First-principles data

We ran strained cells' stresses (r2SCAN+rVV10) on tetragonal Pb₄MgSe₅ (I4) (temperature: 600, bands: hse06, carriers: electrons, doping: 19) and found that its P-wave modulus (AMSET input) is 86 GPa.